Simulation summary

formula	symmetry	theory	manganese site moment [μ_B]	ruthenium site moment [μ_B]
MgMn$_3$Ru$_3$As$_4$	P$\bar{6}$m2	r2SCAN meta-GGA	3.52	-0.14